## tetragonal (P42/nmc) HfO2 with Mg on 3.12% of the cation sites and Nb on 6.25% of the cation sites, stress-free, one quasi-random Hf29Nb2MgO64 cell
r2SCAN+rVV10 results
ECN(O): 3.2
average first-shell bond length of O: 2.117 Å

## layered hexagonal (held flat) Zn0.67Mg0.33O with Li on 8.33% of the cation sites and compensating vacancies on 4.17% of the O sites, stress-free, one quasi-random Zn28Mg16Li4O46 cell
r2SCAN+rVV10 results
ECN(O): 4.6
average first-shell bond length of O: 2.020 Å

## zb-Zn0.67Mg0.33O:Ce with Ce on 2.08% of cation sites and compensating cation vacancies on 2.08%, zero external stress, random alloy modelled by one Zn30Mg16CeO48 SQS
r2SCAN+rVV10 results
ECN(O): 3.9
average first-shell bond length of O: 1.969 Å

## vacancy-compensated Ga-doped rocksalt Zn0.67Mg0.33O (Ga on 8.33% and vacancies on 4.17% of all cation sites), zero external stress, random alloy modelled by one Zn26Mg16Ga4O48 SQS
r2SCAN+rVV10 results
ECN(O): 5.6
average first-shell bond length of O: 2.098 Å